Q: What does r2SCAN+rVV10 give for ordered NaSr0.5Ca0.5As (space group P4/nmm, no. 129)?
A: The density ρ is 3.49 g cm⁻³, the E_hull (compound itself excluded from the hull) is 29 meV atom⁻¹ and the cohesive energy is 3.12 eV/atom.